According to r²SCAN+SOC + Boltzmann transport with a constant mean free path, Ir3Ge7-type Mo3Sb7 (DFT-r2SCAN optimised crystal structure) (remark: the same calculation in r2SCAN missed its lab check) has an effective carrier density derived from the magnitude of the averaged Hall coefficient at 295 K of 8.67 ×10²² cm⁻³ and a μH(295 K) per nm of mean free path of 0.283 cm²/(V s).
According to r²SCAN + Boltzmann transport with a constant mean free path, Ti2ReB2 (P4/mbm) (r2SCAN structure) (remark: this method missed its lab check; the bands' parts of the mean Hall coefficient nearly cancel, so unequal scattering could change even its sign; so anisotropic that a polycrystal's value can lie far from the mean) has an effective carrier density derived from the magnitude of the averaged Hall coefficient at 295 K of 5.24 ×10²² cm⁻³ and a μH(295 K) per nm of mean free path of 0.646 cm²/(V s).
According to r²SCAN + Boltzmann transport with a constant mean free path, Lu3Ni7B2 (P63/mmc) (r2SCAN structure) (remark: this method missed its lab check) has an effective carrier density derived from the magnitude of the averaged Hall coefficient at 295 K of 2.58 ×10²² cm⁻³ and a μH(295 K) per nm of mean free path of 1.33 cm²/(V s).
According to r²SCAN+SOC + Boltzmann transport with a constant mean free path, Ca2Pd2Ag (Immm) (r2SCAN structure, axes a < b < c) (remark: the same calculation in r2SCAN missed its lab check) has an effective carrier density derived from the magnitude of the averaged Hall coefficient at 295 K of 1.96 ×10²² cm⁻³ and a μH(295 K) per nm of mean free path of 1.84 cm²/(V s).
According to LAK + Boltzmann transport with a constant mean free path, B2 RuGa (Pm-3m) (r2SCAN structure) (remark: the same calculation in r2SCAN missed its lab check) has an effective carrier density derived from the magnitude of the averaged Hall coefficient at 295 K of 4.14 ×10²² cm⁻³ and a μH(295 K) per nm of mean free path of 2.57 cm²/(V s).
At the HSE06 + Boltzmann transport with a constant mean free path level, Mg2Rh (I4/mmm) (r2SCAN structure) (remark: the same calculation in r2SCAN missed its lab check) shows an effective carrier density derived from the magnitude of the averaged Hall coefficient at 295 K of 3.87 ×10²² cm⁻³ and a μH(295 K) per nm of mean free path of 1.23 cm²/(V s).
According to LAK + Boltzmann transport with a constant mean free path, ZrGeTe (P4/nmm) (DFT-r2SCAN optimised crystal structure) (remark: the same calculation in r2SCAN missed its lab check; so anisotropic that a polycrystal's value can lie far from the mean) has an effective carrier density derived from the magnitude of the averaged Hall coefficient at 295 K of 0.497 ×10²² cm⁻³ and a μH(295 K) per nm of mean free path of 4.00 cm²/(V s).
At the HSE06 + Boltzmann transport with a constant mean free path level, V3B4 (Immm) (r2SCAN-optimized geometry with lattice parameters a < b < c) (remark: the same calculation in r2SCAN missed its lab check) shows an effective carrier density derived from the magnitude of the averaged Hall coefficient at 295 K of 4.22 ×10²² cm⁻³ and a μH(295 K) per nm of mean free path of 1.50 cm²/(V s).
According to r²SCAN + Boltzmann transport with a constant mean free path, Ca4In2N (I4_1/amd) (DFT-r2SCAN optimised crystal structure) (remark: this method missed its lab check; so anisotropic that a polycrystal's value can lie far from the mean) has an effective carrier density derived from the magnitude of the averaged Hall coefficient at 295 K of 0.441 ×10²² cm⁻³ and a μH(295 K) per nm of mean free path of 3.79 cm²/(V s).
At the r²SCAN + Boltzmann transport with a constant mean free path level, YNi2B2 (C2/c) (r2SCAN-optimized geometry with lattice parameters b < c < a) (remark: this method missed its lab check; the bands' parts of the mean Hall coefficient nearly cancel, so unequal scattering could change even its sign; so anisotropic that a polycrystal's value can lie far from the mean) shows an effective carrier density derived from the magnitude of the averaged Hall coefficient at 295 K of 11.7 ×10²² cm⁻³ and a μH(295 K) per nm of mean free path of 0.338 cm²/(V s).
According to HSE06 + Boltzmann transport with a constant mean free path, Y3SnC (Pm-3m) (r2SCAN structure) (remark: the same calculation in r2SCAN missed its lab check) has an effective carrier density derived from the magnitude of the averaged Hall coefficient at 295 K of 0.836 ×10²² cm⁻³ and a μH(295 K) per nm of mean free path of 3.40 cm²/(V s).
According to HSE06 + Boltzmann transport with a constant mean free path, TiP-type HfAs (P6_3/mmc) (DFT-r2SCAN optimised crystal structure) (remark: the same calculation in r2SCAN missed its lab check) has an effective carrier density derived from the magnitude of the averaged Hall coefficient at 295 K of 0.471 ×10²² cm⁻³ and a μH(295 K) per nm of mean free path of 4.64 cm²/(V s).
At the r²SCAN+SOC + Boltzmann transport with a constant mean free path level, Y2Ir3Si5 (Ibam) (after r2SCAN structural relaxation, unit cell with c < a < b) (remark: the same calculation in r2SCAN missed its lab check) shows an effective carrier density derived from the magnitude of the averaged Hall coefficient at 295 K of 3.23 ×10²² cm⁻³ and a μH(295 K) per nm of mean free path of 0.530 cm²/(V s).
At the r²SCAN+SOC + Boltzmann transport with a constant mean free path level, LuZn2 (Imma) (r2SCAN-optimized geometry with lattice parameters a < b < c) (remark: the same calculation in r2SCAN missed its lab check) shows an effective carrier density derived from the magnitude of the averaged Hall coefficient at 295 K of 6.13 ×10²² cm⁻³ and a μH(295 K) per nm of mean free path of 0.734 cm²/(V s).
At the r²SCAN + Boltzmann transport with a constant mean free path level, LaNi9Si2 (I4_1/amd) (DFT-r2SCAN optimised crystal structure) (remark: this method missed its lab check; the bands' parts of the mean Hall coefficient nearly cancel, so unequal scattering could change even its sign; so anisotropic that a polycrystal's value can lie far from the mean) shows an effective carrier density derived from the magnitude of the averaged Hall coefficient at 295 K of 15.3 ×10²² cm⁻³ and a μH(295 K) per nm of mean free path of 0.214 cm²/(V s).
At the r²SCAN + Boltzmann transport with a constant mean free path level, KAu4Sn6 (Fddd) (r2SCAN-optimized geometry with lattice parameters a < b < c) (remark: this method missed its lab check; so anisotropic that a polycrystal's value can lie far from the mean) shows an effective carrier density derived from the magnitude of the averaged Hall coefficient at 295 K of 0.901 ×10²² cm⁻³ and a μH(295 K) per nm of mean free path of 2.62 cm²/(V s).